* Ca$_3$Ag$_2$Ge$_4$ (C2/m, monoclinic): r2SCAN Ca 3d partial density of states at the Fermi level per eV per Ca atom 0.33, Ag 4d partial density of states at the Fermi level per eV per Ag atom 0.083, Ge 4s partial density of states at the Fermi level per eV per Ge atom 0.028, Ge 4p partial density of states at the Fermi level per eV per Ge atom 0.48
* ordered LaIn$_{0.5}$Al$_{1.5}$ (Fmmm, orthorhombic): r2SCAN La 5d partial density of states at the Fermi level per eV per La atom 0.91, La 4f partial density of states at the Fermi level per eV per La atom 0.055, In 5s partial density of states at the Fermi level per eV per In atom 0.012, In 5p partial density of states at the Fermi level per eV per In atom 0.21, Al 3p partial density of states at the Fermi level per eV per Al atom 0.24
* Cs$_2$CdZn$_3$F$_{12}$ (R$\bar{3}$m, rhombohedral): r2SCAN Cd 4d partial density of states at the Fermi level per eV per Cd atom 0.097, Zn 3d partial density of states at the Fermi level per eV per Zn atom 0.41, F 2p partial density of states at the Fermi level per eV per F atom 0.24
* Sc6Ni5Ge (Cmmm): r2SCAN Sc 3d partial density of states at the Fermi level per eV per Sc atom 0.54, Ni 3d partial density of states at the Fermi level per eV per Ni atom 0.55, Ge 4s partial density of states at the Fermi level per eV per Ge atom 0.026, Ge 4p partial density of states at the Fermi level per eV per Ge atom 0.47
* Ag$_3$Te (I4/mmm, tetragonal): r2SCAN Ag 4d partial density of states at the Fermi level per eV per Ag atom 0.016, Te 5s partial density of states at the Fermi level per eV per Te atom 0.041, Te 5p partial density of states at the Fermi level per eV per Te atom 0.19
* Hf$_2$IrCu (Fm$\bar{3}$m, cubic): r2SCAN Hf 5d partial density of states at the Fermi level per eV per Hf atom 0.82, Ir 5d partial density of states at the Fermi level per eV per Ir atom 0.35, Cu 3d partial density of states at the Fermi level per eV per Cu atom 0.16
* La2ZnSn (Fm-3m): r2SCAN La 5d partial density of states at the Fermi level per eV per La atom 0.83, La 4f partial density of states at the Fermi level per eV per La atom 0.11, Zn 3d partial density of states at the Fermi level per eV per Zn atom 0.004, Sn 5s partial density of states at the Fermi level per eV per Sn atom 0.055, Sn 5p partial density of states at the Fermi level per eV per Sn atom 0.15
* Ba3Fe2AlO9 (P-3m1): r2SCAN+U Ba 5d partial density of states at the Fermi level per eV per Ba atom 0.030, Fe 3d partial density of states at the Fermi level per eV per Fe atom 0.13, Al 3p partial density of states at the Fermi level per eV per Al atom 0.020, O 2p partial density of states at the Fermi level per eV per O atom 0.61
* Ce$_6$PuO$_{12}$ (R$\bar{3}$, rhombohedral): r2SCAN+U Ce 5d partial density of states at the Fermi level per eV per Ce atom 0.033, Ce 4f partial density of states at the Fermi level per eV per Ce atom 4.13, Pu 6d partial density of states at the Fermi level per eV per Pu atom 0.060, Pu 5f partial density of states at the Fermi level per eV per Pu atom 0.26, O 2p partial density of states at the Fermi level per eV per O atom 0.038
* Ti7Zn2In3 (Fmmm): r2SCAN Ti 3d partial density of states at the Fermi level per eV per Ti atom 0.75, Zn 3d partial density of states at the Fermi level per eV per Zn atom 0.013, In 5s partial density of states at the Fermi level per eV per In atom 0.010, In 5p partial density of states at the Fermi level per eV per In atom 0.18
* Rb$_3$Ni$_2$Cl$_8$ (C2, monoclinic): r2SCAN+U+rVV10 Ni 3d partial density of states at the Fermi level per eV per Ni atom 0.62, Cl 3p partial density of states at the Fermi level per eV per Cl atom 0.28
* ScAlGe (Cmcm, orthorhombic): r2SCAN Sc 3d partial density of states at the Fermi level per eV per Sc atom 0.50, Al 3p partial density of states at the Fermi level per eV per Al atom 0.086, Ge 4s partial density of states at the Fermi level per eV per Ge atom 0.015, Ge 4p partial density of states at the Fermi level per eV per Ge atom 0.21
* Y$_5$BiP$_4$ (R$\bar{3}$m, rhombohedral): r2SCAN Y 4d partial density of states at the Fermi level per eV per Y atom 0.20, Bi 6s partial density of states at the Fermi level per eV per Bi atom 0.002, Bi 6p partial density of states at the Fermi level per eV per Bi atom 0.45, P 3p partial density of states at the Fermi level per eV per P atom 0.036
* Pd5Cu2Ag5 (C2/m): r2SCAN Pd 4d partial density of states at the Fermi level per eV per Pd atom 0.34, Cu 3d partial density of states at the Fermi level per eV per Cu atom 0.13, Ag 4d partial density of states at the Fermi level per eV per Ag atom 0.052
* Ni$_2$Ga$_2$Si (P$\bar{3}$m1, trigonal): r2SCAN Ni 3d partial density of states at the Fermi level per eV per Ni atom 0.26, Ga 4s partial density of states at the Fermi level per eV per Ga atom 0.034, Ga 4p partial density of states at the Fermi level per eV per Ga atom 0.13, Si 3p partial density of states at the Fermi level per eV per Si atom 0.23
* MgWNi$_{14}$ (P4/mmm, tetragonal): r2SCAN W 5d partial density of states at the Fermi level per eV per W atom 0.61, Ni 3d partial density of states at the Fermi level per eV per Ni atom 0.95
* Rb$_3$U$_2$PuS$_6$ (C2/m, monoclinic): r2SCAN+rVV10 U 6d partial density of states at the Fermi level per eV per U atom 0.13, U 5f partial density of states at the Fermi level per eV per U atom 0.50, Pu 6d partial density of states at the Fermi level per eV per Pu atom 0.075, Pu 5f partial density of states at the Fermi level per eV per Pu atom 1.21, S 3p partial density of states at the Fermi level per eV per S atom 0.029
* Heusler LuPd2In (Fm-3m): r2SCAN Lu 5d partial density of states at the Fermi level per eV per Lu atom 0.54, Lu 4f partial density of states at the Fermi level per eV per Lu atom 0.001, Pd 4d partial density of states at the Fermi level per eV per Pd atom 0.21, In 5s partial density of states at the Fermi level per eV per In atom 0.047, In 5p partial density of states at the Fermi level per eV per In atom 0.53
* Yb$_4$Os$_6$O$_{19}$ (I23, cubic): r2SCAN Yb 5d partial density of states at the Fermi level per eV per Yb atom 0.051, Yb 4f partial density of states at the Fermi level per eV per Yb atom 4.50, Os 5d partial density of states at the Fermi level per eV per Os atom 0.48, O 2p partial density of states at the Fermi level per eV per O atom 0.15
* Ta$_6$NbMo$_5$ (Cmmm, orthorhombic): r2SCAN Ta 5d partial density of states at the Fermi level per eV per Ta atom 0.57, Nb 4d partial density of states at the Fermi level per eV per Nb atom 1.19, Mo 4d partial density of states at the Fermi level per eV per Mo atom 0.78
* CoIr (P4/mmm): r2SCAN Co 3d partial density of states at the Fermi level per eV per Co atom 1.07, Ir 5d partial density of states at the Fermi level per eV per Ir atom 0.74
* Nb2WMo6 (C2/m): r2SCAN Nb 4d partial density of states at the Fermi level per eV per Nb atom 0.43, W 5d partial density of states at the Fermi level per eV per W atom 0.32, Mo 4d partial density of states at the Fermi level per eV per Mo atom 0.40
* Ti$_2$NbC (C2/m, monoclinic): r2SCAN Ti 3d partial density of states at the Fermi level per eV per Ti atom 0.97, Nb 4d partial density of states at the Fermi level per eV per Nb atom 0.84, C 2p partial density of states at the Fermi level per eV per C atom 0.074
* Bi$_2$ScO$_6$ (P321, trigonal): r2SCAN Bi 6s partial density of states at the Fermi level per eV per Bi atom 0.24, Bi 6p partial density of states at the Fermi level per eV per Bi atom 0.027, Sc 3d partial density of states at the Fermi level per eV per Sc atom 0.059, O 2p partial density of states at the Fermi level per eV per O atom 0.21